Simulation summary

Formula & Space group & System & Method & Remark & Result \\
\hline
SrAu2ZnSn & I-4m2 & (100) surface, 8.8 Å film & r2SCAN meta-GGA & - & average nearest-neighbour interatomic distance 2.774 Å; film thickness (nucleus to nucleus) 7.230 Å; shortest interatomic distance 2.574 Å \\
BiInSe3 & Pnma & (100) surface, 4.9 Å thick & HSE06 hybrid DFT & - & average nearest-neighbour interatomic distance 2.708 Å; film thickness (nucleus to nucleus) 3.409 Å; shortest interatomic distance 2.649 Å \\
Li3SmBi2 & P-3m1 & (10-10) surface, 8.1 Å thick & GGA-PBEsol & - & average nearest-neighbour interatomic distance 2.849 Å; film thickness (nucleus to nucleus) 7.148 Å; shortest interatomic distance 2.726 Å \\
Ge2Si2C & Imm2 & (100) surface, 5.4 Å film & r2SCAN meta-GGA & - & average nearest-neighbour interatomic distance 2.079 Å; shortest interatomic distance 1.458 Å \\
AgInSe2 (silver indium diselenide) & P3m1 & (11-20) surface, 8.6 Å thick & r2SCAN meta-GGA & - & average nearest-neighbour interatomic distance 2.562 Å; film thickness (nucleus to nucleus) 7.626 Å; shortest interatomic distance 2.475 Å \\
K2Li2HfSe4 & C2/m & (010) surface, 8.0 Å thick & HSE06 hybrid DFT & - & average nearest-neighbour interatomic distance 2.649 Å; film thickness (nucleus to nucleus) 6.851 Å; shortest interatomic distance 2.413 Å \\
NiAs-type BaO & P63/mmc & (10-10) surface, 13.0 Å film & HSE06 hybrid DFT & - & average nearest-neighbour interatomic distance 2.666 Å; film thickness (nucleus to nucleus) 11.59 Å; shortest interatomic distance 2.593 Å \\
Fe4Co & P-3m1 & (10-10) surface, 8.4 Å thick & GGA-PBEsol & doubtful & average nearest-neighbour interatomic distance 2.360 Å; film thickness (nucleus to nucleus) 7.062 Å; shortest interatomic distance 2.329 Å \\
MgZrPdCu & F-43m & (110) surface, 11.3 Å thick & r2SCAN meta-GGA & - & average nearest-neighbour interatomic distance 2.703 Å; film thickness (nucleus to nucleus) 9.222 Å; shortest interatomic distance 2.631 Å \\
RuIr & P-6m2 & (11-20) surface, 6.8 Å film & r2SCAN meta-GGA & - & average nearest-neighbour interatomic distance 2.562 Å; film thickness (nucleus to nucleus) 5.185 Å; shortest interatomic distance 2.507 Å \\
IrPtSi & F-43m & (110) surface, 6.0 Å film & r2SCAN meta-GGA & - & average nearest-neighbour interatomic distance 2.406 Å; film thickness (nucleus to nucleus) 3.988 Å; shortest interatomic distance 2.378 Å \\
ordered Sc0.25In0.25Al0.5N & C2/m & (010) surface, 6.1 Å thick & r2SCAN meta-GGA & - & average nearest-neighbour interatomic distance 1.943 Å; film thickness (nucleus to nucleus) 5.128 Å; shortest interatomic distance 1.862 Å \\
Hf5MnFe4 & P4/mmm & (101) surface, 12.2 Å thick & GGA-PBEsol & - & average nearest-neighbour interatomic distance 2.614 Å; film thickness (nucleus to nucleus) 11.43 Å; shortest interatomic distance 2.489 Å \\
SrAg2Al2 & P4/nmm & (110) surface, 6.6 Å thick & r2SCAN meta-GGA & - & average nearest-neighbour interatomic distance 2.724 Å; film thickness (nucleus to nucleus) 4.853 Å; shortest interatomic distance 2.488 Å \\
Mg4IrPtIn2 & P-6m2 & (11-20) surface, 6.9 Å thick & r2SCAN meta-GGA & - & average nearest-neighbour interatomic distance 2.675 Å; film thickness (nucleus to nucleus) 5.067 Å; shortest interatomic distance 2.583 Å \\
pyrite lithium superoxide & - & (001) surface, 7.2 Å thick & r2SCAN meta-GGA & - & average nearest-neighbour interatomic distance 1.544 Å; film thickness (nucleus to nucleus) 4.616 Å \\
Lu4Hf3O12 & P-1 & (001) surface, 12.4 Å thick & HSE06 hybrid DFT & - & average nearest-neighbour interatomic distance 2.047 Å; film thickness (nucleus to nucleus) 11.61 Å; shortest interatomic distance 1.953 Å \\
ZrTi5C6 & C2/m & (010) surface, 4.6 Å film & r2SCAN meta-GGA & - & average nearest-neighbour interatomic distance 2.143 Å; film thickness (nucleus to nucleus) 3.154 Å; shortest interatomic distance 2.107 Å \\
hexagonal indium(III) nitride & - & (10-10) surface, 6.1 Å thick & r2SCAN meta-GGA & - & average nearest-neighbour interatomic distance 2.072 Å; film thickness (nucleus to nucleus) 4.126 Å; shortest interatomic distance 2.049 Å \\
Mg4Au3In & R-3m & (10-10) surface, 5.4 Å thick & r2SCAN meta-GGA & - & average nearest-neighbour interatomic distance 2.760 Å; film thickness (nucleus to nucleus) 3.908 Å; shortest interatomic distance 2.690 Å \\
NaCd4As3 & R-3m & (11-20) surface, 4.4 Å thick & r2SCAN meta-GGA & - & average nearest-neighbour interatomic distance 2.680 Å; film thickness (nucleus to nucleus) 2.925 Å; shortest interatomic distance 2.589 Å \\
Pt3TeSe5 & R3 & two-dimensional crystal, 1L & r²SCAN+D3(BJ) & - & average nearest-neighbour interatomic distance 2.526 Å; z_max − z_min of the atomic positions 2.797 Å; lattice parameter along the a axis 6.465 Å \\
RbCaCO3F & P-6m2 & (11-20) surface, 10.2 Å film & HSE06 hybrid DFT & - & average nearest-neighbour interatomic distance 1.795 Å; film thickness (nucleus to nucleus) 9.654 Å; shortest interatomic distance 1.255 Å \\
PtNi2Ag3O6 & C2/m & (010) surface, 9.0 Å thick & r2SCAN meta-GGA & - & average nearest-neighbour interatomic distance 1.975 Å; film thickness (nucleus to nucleus) 7.434 Å; shortest interatomic distance 1.906 Å \\